DFT results

cubic aluminum nitride (#216), +2.4% shear strain between [001] and [110]
functional: HSE06+BSE
refractive index at 589 nm with excitons: 2.275
experiment: unstrained AlN (wurtzite, P63mc): refractive index 2.2 (300 K)

AgCuCdSiSe4 (I-4)
functional: r2SCAN
formation energy: -0.45 eV/atom